HISS + one-dimensional multiphonon theory with HSE06 coupling gives a selenium dopant on an oxygen site in baddeleyite (zirconium dioxide) (O site type: 3 × Zr at mean 2.09 Å, spin polarization 0 μB at q = +4 and 1 μB at q = +3, metastable minimum used for q = +4) (remark: it has rearranged away from the named sites; one charge is never the lowest (negative U); the host also self-traps holes; the repulsion is overstated; such values missed their lab check badly, and real capture can be far faster) a σp (direct multiphonon, 300 K, q = +3) of 6.9e-22 cm².
DD-r²SCAN + one-dimensional multiphonon theory with HSE06 coupling gives the complex formed by a calcium dopant on an aluminum site and the hydrogen interstitial in wurtzite aluminum nitride (μ_tot(q = -1) = 1 μB, μ_tot(q = -2) = 0 μB) (remark: one charge is never the lowest (negative U); the pair isn't bound at some charges; such values missed their lab check badly, and real capture can be far faster) a σn(T = 300 K) for direct multiphonon capture of an electron at a defect of charge -1 of 1.6e-21 cm².
HSE06 + one-dimensional multiphonon theory predicts that the complex formed by a tantalum dopant on a hafnium site and the hydrogen interstitial in monoclinic hafnia [P21/c, #14] (M_tot = 1 μ_B at q = +1, M_tot = 0 μ_B at q = 0, metastable state at q = +1) (remark: one charge is never the lowest (negative U); a lower electronic state was found; one vibration describes it poorly; other routes probably dominate; such values missed their lab check badly, and real capture can be far faster) has a σn(T = 300 K) for direct multiphonon capture of an electron at a defect of charge +1 of 3.6e-15 cm², a σn(T = 150 K) for direct multiphonon capture of an electron at a defect of charge +1 of 1.4e-17 cm², a σn(T = 450 K) for direct multiphonon capture of an electron at a defect of charge +1 of 1.9e-14 cm², a direct multiphonon rate coefficient for electron capture at T = 300 K into the defect with initial charge q = +1 of 3.4e-08 cm³/s and an Eσ for electron capture near 300 K, initial charge state q = +1 of 0.14 eV.
DD-r²SCAN + one-dimensional multiphonon theory with HSE06 coupling predicts that the complex formed by a carbon antisite on the silicon site and a chlorine dopant on a carbon site in 4H-silicon carbide (C on h and Si on k, m = 1 μB at charge +2, m = 0 μB at charge +1, q = +2 in a metastable configuration) (remark: such values missed their lab check badly, and real capture can be far faster) has a σp (direct multiphonon, 300 K, q = +1) of 5e-23 cm².
HISS + one-dimensional multiphonon theory with HSE06 coupling predicts that vanadium (V, which isn't a vacancy) on Y's site in cubic Y2O3 [Ia-3] (on the Y site with 6 O neighbours at a mean 2.28 Å, net spin 1 μB at charge +3 and 0 μB at charge +2) (remark: the host also self-traps holes; the repulsion is overstated; such values missed their lab check badly, and real capture can be far faster) has a σp (direct multiphonon, 300 K, q = +2) of 7.6e-23 cm².
r²SCAN + one-dimensional multiphonon theory with HSE06 coupling predicts that the complex formed by a titanium dopant on a silicon site and a nitrogen monovacancy in beta-silicon nitride [P63/m, #176] (N site type: 3 × Si at mean 1.73 Å, spin polarization 0 μB at q = -1 and 1 μB at q = -2, metastable minimum used for q = -2) (remark: other routes probably dominate; depends on where the coupling is taken; such values missed their lab check badly, and real capture can be far faster) has a σn(T = 300 K) for direct multiphonon capture of an electron at a defect of charge -1 of 2.7e-22 cm².
HSE06 + one-dimensional multiphonon theory gives the complex formed by a germanium dopant on a gallium site and a nitrogen self-interstitial in wurtzite gallium nitride (μ_tot(q = +1) = 1 μB, μ_tot(q = 0) = 0 μB) (remark: the carrier changes its orbital on the way; from an extrapolated curve; such values missed their lab check badly, and real capture can be far faster) a σp (direct multiphonon, 300 K, q = 0) of 2.7e-18 cm², a σp (direct multiphonon, 150 K, q = 0) of 8.5e-19 cm², a σp (direct multiphonon, 450 K, q = 0) of 8e-18 cm², a direct multiphonon hole capture coefficient at 300 K for the defect in charge state 0 of 2.7e-11 cm³/s and a local Arrhenius activation energy of the cross-section for capturing a hole at charge 0, near 300 K of 0.06 eV.
HISS + one-dimensional multiphonon theory with HSE06 coupling predicts that Ga on Hf's site next to a vacancy of O in HfZrO4 [Pc] (on the O site with 2 Hf + 1 Zr neighbours at a mean 2.11 Å, net spin 1 μB at charge +2 and 0 μB at charge +1) (remark: the host also self-traps holes; such values missed their lab check badly, and real capture can be far faster) has a σp (direct multiphonon, 300 K, q = +1) of 8.3e-17 cm².
HSE06 + one-dimensional multiphonon theory gives a nickel dopant on a lanthanum site in hexagonal lanthana [P-3m1, #164] (M_tot = 2 μ_B at q = -1, M_tot = 1 μ_B at q = -2, metastable state at q = -1) (remark: it has rearranged away from the named sites; the host also self-traps holes; other routes probably dominate; such values missed their lab check badly, and real capture can be far faster) a σp (direct multiphonon, 300 K, q = -2) of 8e-24 cm², a σp (direct multiphonon, 450 K, q = -2) of 6.4e-22 cm², a direct multiphonon hole capture coefficient at 300 K for the defect in charge state -2 of 6.2e-17 cm³/s and a local Arrhenius activation energy of the cross-section for capturing a hole at charge -2, near 300 K of 0.26 eV.
HISS + one-dimensional multiphonon theory with HSE06 coupling gives the complex formed by substitutional arsenic and substitutional arsenic in silicon-I (μ_tot(q = +2) = 0 μB, μ_tot(q = +1) = 1 μB) (remark: the pair isn't bound at some charges; other routes probably dominate; such values missed their lab check badly, and real capture can be far faster) a σp (direct multiphonon, 300 K, q = +1) of 1e-24 cm².
DD-r²SCAN + one-dimensional multiphonon theory with HSE06 coupling predicts that interstitial W in alpha-Al2O3 [R-3c] (net spin 2 μB at charge +2 and 1 μB at charge +1) (remark: from an extrapolated curve; other routes probably dominate; depends on where the coupling is taken; such values missed their lab check badly, and real capture can be far faster) has a σn(T = 300 K) for direct multiphonon capture of an electron at a defect of charge +2 of 8e-22 cm².
HSE06 + one-dimensional multiphonon theory gives a rhenium dopant on a tin site in rutile tin dioxide [P42/mnm, #136] (μ_tot(q = +3) = 0 μB, μ_tot(q = +2) = 1 μB) (remark: the repulsion is overstated; such values missed their lab check badly, and real capture can be far faster) a σp (direct multiphonon, 300 K, q = +2) of 5.6e-24 cm², a σp (direct multiphonon, 450 K, q = +2) of 4.8e-23 cm², a direct multiphonon hole capture coefficient at 300 K for the defect in charge state +2 of 5.6e-17 cm³/s and a local Arrhenius activation energy of the cross-section for capturing a hole at charge +2, near 300 K of 0.15 eV.
DD-r²SCAN + one-dimensional multiphonon theory with HSE06 coupling gives the complex formed by a tin dopant on an indium site and an indium monovacancy in bixbyite indium(III) oxide [Ia-3, #206] (at In sites with 6 O neighbors (average 2.18 Å) and 6 O neighbors (average 2.19 Å), spin moment 1 μB in the -1 charge state and 0 μB in the -2 charge state, with the -2 charge state in a metastable structure) (remark: one charge is never the lowest (negative U); the host also self-traps holes; from an extrapolated curve; other routes probably dominate; such values missed their lab check badly, and real capture can be far faster) a σp (direct multiphonon, 300 K, q = -2) of 4.9e-17 cm².
HSE06 + one-dimensional multiphonon theory gives a fluorine dopant on an arsenic site in zinc-blende gallium arsenide [F-43m, #216] (μ_tot(q = +1) = 1 μB, μ_tot(q = 0) = 0 μB) (remark: one charge is never the lowest (negative U); it has rearranged away from the named sites; one vibration describes it poorly; other routes probably dominate; such values missed their lab check badly, and real capture can be far faster) a σn(T = 300 K) for direct multiphonon capture of an electron at a defect of charge +1 of 9e-15 cm², a σn(T = 150 K) for direct multiphonon capture of an electron at a defect of charge +1 of 3.6e-15 cm², a σn(T = 450 K) for direct multiphonon capture of an electron at a defect of charge +1 of 1.1e-14 cm², a direct multiphonon rate coefficient for electron capture at T = 300 K into the defect with initial charge q = +1 of 4.3e-07 cm³/s and an Eσ for electron capture near 300 K, initial charge state q = +1 of 0.02 eV.
HSE06 + one-dimensional multiphonon theory predicts that Al on Ge's site next to S on Ge's site in diamond-cubic Ge [Fd-3m] (net spin 0 μB at charge +1 and 1 μB at charge 0) (remark: depends on the cell's size; from an extrapolated curve; other routes probably dominate; such values missed their lab check badly, and real capture can be far faster) has a σn(T = 300 K) for direct multiphonon capture of an electron at a defect of charge +1 of 1.7e-17 cm², a σn(T = 150 K) for direct multiphonon capture of an electron at a defect of charge +1 of 4e-19 cm², a σn(T = 450 K) for direct multiphonon capture of an electron at a defect of charge +1 of 1.4e-16 cm², a direct multiphonon rate coefficient for electron capture at T = 300 K into the defect with initial charge q = +1 of 4.3e-10 cm³/s and an Eσ for electron capture near 300 K, initial charge state q = +1 of 0.14 eV.
HSE06 + one-dimensional multiphonon theory predicts that W on In's site next to interstitial O in InGaZnO4 [P2/m] (with its cations ordered, on the In site with 6 O neighbours at a mean 2.19 Å, net spin 1 μB at charge +2 and 0 μB at charge +1, in a metastable form at charge +2) (remark: one charge is never the lowest (negative U); other routes probably dominate; such values missed their lab check badly, and real capture can be far faster) has a σn(T = 300 K) for direct multiphonon capture of an electron at a defect of charge +2 of 3.8e-16 cm², a σn(T = 150 K) for direct multiphonon capture of an electron at a defect of charge +2 of 1.3e-16 cm², a σn(T = 450 K) for direct multiphonon capture of an electron at a defect of charge +2 of 6.3e-16 cm², a direct multiphonon rate coefficient for electron capture at T = 300 K into the defect with initial charge q = +2 of 9e-09 cm³/s, an Eσ for electron capture near 300 K, initial charge state q = +2 of 0.04 eV and a σp (direct multiphonon, 300 K, q = +1) of 9.2e-22 cm².
HISS + one-dimensional multiphonon theory with HSE06 coupling gives a tellurium dopant on an oxygen site in wurtzite zinc oxide (μ_tot(q = +1) = 1 μB, μ_tot(q = 0) = 0 μB) (remark: other routes probably dominate; such values missed their lab check badly, and real capture can be far faster) a σn(T = 300 K) for direct multiphonon capture of an electron at a defect of charge +1 of 7.6e-24 cm².
HISS + one-dimensional multiphonon theory with HSE06 coupling gives Sr on Ga's site in beta-Ga2O3 [C2/m] (on the Ga site with 6 O neighbours at a mean 2.00 Å, net spin 1 μB at charge 0 and 0 μB at charge -1) (remark: the same atoms are lower as another defect; the host also self-traps holes; from an extrapolated curve; near or past the s-wave limit, so it only shows fast capture; such values missed their lab check badly, and real capture can be far faster) a σp (direct multiphonon, 300 K, q = -1) of 1.1e-13 cm².
HISS + one-dimensional multiphonon theory with HSE06 coupling gives a chromium dopant on a titanium site in anatase (titanium dioxide) (μ_tot(q = +2) = 2 μB, μ_tot(q = +1) = 1 μB) (remark: the same atoms are lower as another defect; the spin is unsure; the host also self-traps holes; such values missed their lab check badly, and real capture can be far faster) a σp (direct multiphonon, 300 K, q = +1) of 1.4e-15 cm².
HSE06 + one-dimensional multiphonon theory predicts that an iridium dopant on a titanium site in antiferrodistortive STO (μ_tot(q = +2) = 3 μB, μ_tot(q = +1) = 2 μB) (remark: the carrier changes its orbital on the way; depends on the cell's size; may include a distortion of the host itself; from an extrapolated curve; other routes probably dominate; such values missed their lab check badly, and real capture can be far faster) has a σn(T = 300 K) for direct multiphonon capture of an electron at a defect of charge +2 of 8.6e-19 cm², a σn(T = 150 K) for direct multiphonon capture of an electron at a defect of charge +2 of 5e-19 cm², a σn(T = 450 K) for direct multiphonon capture of an electron at a defect of charge +2 of 2.1e-18 cm², a direct multiphonon rate coefficient for electron capture at T = 300 K into the defect with initial charge q = +2 of 9.8e-12 cm³/s and an Eσ for electron capture near 300 K, initial charge state q = +2 of 0.04 eV.
DD-r²SCAN + one-dimensional multiphonon theory with HSE06 coupling gives an oxygen monovacancy in wurtzite beryllium oxide [P63mc, #186] (μ_tot(q = -2) = 0 μB, μ_tot(q = -3) = 1 μB) (remark: a lower electronic state was found; one charge is never the lowest (negative U); one vibration describes it poorly; the repulsion is overstated; such values missed their lab check badly, and real capture can be far faster) a σn(T = 300 K) for direct multiphonon capture of an electron at a defect of charge -2 of 3.4e-21 cm².
HSE06 + one-dimensional multiphonon theory gives a boron monovacancy in hexagonal boron nitride (μ_tot(q = -1) = 2 μB, μ_tot(q = -2) = 1 μB) (remark: one vibration describes it poorly; other routes probably dominate; such values missed their lab check badly, and real capture can be far faster) a σp (direct multiphonon, 300 K, q = -2) of 2.1e-24 cm², a σp (direct multiphonon, 150 K, q = -2) of 3.8e-24 cm², a σp (direct multiphonon, 450 K, q = -2) of 1.7e-24 cm², a direct multiphonon hole capture coefficient at 300 K for the defect in charge state -2 of 1.5e-17 cm³/s and a local Arrhenius activation energy of the cross-section for capturing a hole at charge -2, near 300 K of -0.02 eV.
r²SCAN + one-dimensional multiphonon theory with HSE06 coupling predicts that the complex formed by a germanium dopant on a silicon site and the sodium interstitial in alpha-quartz silica (M_tot = 1 μ_B at q = 0, M_tot = 0 μ_B at q = -1, metastable state at q = 0) (remark: it has rearranged away from the named sites; one charge is never the lowest (negative U); such values missed their lab check badly, and real capture can be far faster) has a σn(T = 300 K) for direct multiphonon capture of an electron at a defect of charge 0 of 7.9e-21 cm².
r²SCAN + one-dimensional multiphonon theory with HSE06 coupling gives an iron dopant on a germanium site in rutile germania (M_tot = 2 μ_B at q = 0, M_tot = 3 μ_B at q = -1, metastable state at q = -1) (remark: a lower electronic state was found; depends on where the coupling is taken; such values missed their lab check badly, and real capture can be far faster) a σn(T = 300 K) for direct multiphonon capture of an electron at a defect of charge 0 of 1.9e-18 cm².